When Au2HfIn (Fm-3m) is calculated with r2SCAN, the plasma energy is 5.80 eV, the r.m.s. Fermi speed is 9.60 ×10⁵ m/s and the ρλ is 14.1 ×10⁻¹⁶ Ω m². When ordered Ta₀.₅Nb₀.₅Zn₂ (F4̄3m, no. 216) is calculated with r2SCAN, the plasma energy is 4.03 eV, the r.m.s. Fermi speed is 4.95 ×10⁵ m/s and the ρλ is 15.6 ×10⁻¹⁶ Ω m². We ran r2SCAN on IrZrGe₂ (Immm, no. 71) and found that its plasma energy is 2.91 eV, its r.m.s. Fermi speed is 4.25 ×10⁵ m/s, its ρλ is 26.3 ×10⁻¹⁶ Ω m², its smallest principal plasma frequency is 2.52 eV, its largest principal value of ωp is 3.26 eV and its best-axis ρλ is 21.8 ×10⁻¹⁶ Ω m². When Pt₂NiCa₂ (Immm, no. 71) is calculated with r2SCAN, the plasma energy is 3.42 eV, the r.m.s. Fermi speed is 4.72 ×10⁵ m/s, the ρλ is 21.4 ×10⁻¹⁶ Ω m², the smallest principal plasma frequency is 2.68 eV, the largest principal value of ωp is 3.79 eV and the best-axis ρλ is 17.6 ×10⁻¹⁶ Ω m². We ran r2SCAN on CdCoTb₄ (F4̄3m, no. 216) and found that its plasma energy is 1.82 eV, its r.m.s. Fermi speed is 2.20 ×10⁵ m/s and its ρλ is 34.7 ×10⁻¹⁶ Ω m². When AgIrSr₃ (C2/m, no. 12) is calculated with r2SCAN, the plasma energy is 2.26 eV, the r.m.s. Fermi speed is 3.67 ×10⁵ m/s, the ρλ is 38.2 ×10⁻¹⁶ Ω m², the smallest principal plasma frequency is 1.95 eV, the largest principal value of ωp is 2.75 eV and the best-axis ρλ is 27.3 ×10⁻¹⁶ Ω m². When Zn₂EuGe₂ (P4/nmm, no. 129) is calculated with r2SCAN, the plasma energy is 4.01 eV, the r.m.s. Fermi speed is 6.50 ×10⁵ m/s, the ρλ is 22.4 ×10⁻¹⁶ Ω m², the smallest principal plasma frequency is 0.87 eV, the largest principal value of ωp is 4.87 eV and the best-axis ρλ is 15.3 ×10⁻¹⁶ Ω m². When AlMgY₃ (Cmcm, no. 63) is calculated with r2SCAN, the plasma energy is 1.55 eV, the r.m.s. Fermi speed is 2.05 ×10⁵ m/s, the ρλ is 45.6 ×10⁻¹⁶ Ω m², the smallest principal plasma frequency is 1.36 eV, the largest principal value of ωp is 1.87 eV and the best-axis ρλ is 34.2 ×10⁻¹⁶ Ω m². When Rh₂MgSr₃O₉ (P3̄m1, no. 164) is calculated with r2SCAN, the plasma energy is 1.70 eV, the r.m.s. Fermi speed is 2.59 ×10⁵ m/s, the ρλ is 44.8 ×10⁻¹⁶ Ω m², the smallest principal plasma frequency is 0.10 eV, the largest principal value of ωp is 2.08 eV and the best-axis ρλ is 29.9 ×10⁻¹⁶ Ω m². We ran r2SCAN on AgBi2TeO8 (C2/m) and found that its plasma energy is 2.09 eV, its r.m.s. Fermi speed is 2.88 ×10⁵ m/s, its ρλ is 35.1 ×10⁻¹⁶ Ω m², its smallest principal plasma frequency is 1.68 eV, its largest principal value of ωp is 2.28 eV and its best-axis ρλ is 29.5 ×10⁻¹⁶ Ω m². When Ga₆Mn₅ (C2/m, no. 12) is calculated with r2SCAN, the plasma energy is 3.08 eV, the r.m.s. Fermi speed is 3.39 ×10⁵ m/s, the ρλ is 19.1 ×10⁻¹⁶ Ω m², the smallest principal plasma frequency is 2.74 eV, the largest principal value of ωp is 3.55 eV and the best-axis ρλ is 15.5 ×10⁻¹⁶ Ω m². When SrNiUS4 (P21/m) is calculated with r2SCAN, the plasma energy is 1.94 eV, the r.m.s. Fermi speed is 2.29 ×10⁵ m/s, the ρλ is 43.9 ×10⁻¹⁶ Ω m², the smallest principal plasma frequency is 0.43 eV, the largest principal value of ωp is 3.17 eV and the best-axis ρλ is 21.3 ×10⁻¹⁶ Ω m². We ran r2SCAN on SnZnIr₂ (I4/mmm, no. 139) and found that its plasma energy is 6.66 eV, its r.m.s. Fermi speed is 10.1 ×10⁵ m/s, its ρλ is 11.4 ×10⁻¹⁶ Ω m², its smallest principal plasma frequency is 5.86 eV, its largest principal value of ωp is 8.02 eV and its best-axis ρλ is 7.45 ×10⁻¹⁶ Ω m². When HfZr3In2C2 (P3m1) is calculated with r2SCAN, the plasma energy is 3.80 eV, the r.m.s. Fermi speed is 6.27 ×10⁵ m/s, the ρλ is 22.1 ×10⁻¹⁶ Ω m², the smallest principal plasma frequency is 1.57 eV, the largest principal value of ωp is 4.52 eV and the best-axis ρλ is 16.1 ×10⁻¹⁶ Ω m². When AuCu₁₅Rh₄ (P4/mmm, no. 123) is calculated with r2SCAN, the plasma energy is 4.38 eV, the r.m.s. Fermi speed is 3.80 ×10⁵ m/s, the ρλ is 10.9 ×10⁻¹⁶ Ω m², the smallest principal plasma frequency is 4.10 eV, the largest principal value of ωp is 4.51 eV and the best-axis ρλ is 10.1 ×10⁻¹⁶ Ω m². When PtPd₆Sc (P4/mmm, no. 123) is calculated with r2SCAN, the plasma energy is 3.91 eV, the r.m.s. Fermi speed is 2.99 ×10⁵ m/s, the ρλ is 11.9 ×10⁻¹⁶ Ω m², the smallest principal plasma frequency is 3.75 eV, the largest principal value of ωp is 3.98 eV and the best-axis ρλ is 11.8 ×10⁻¹⁶ Ω m².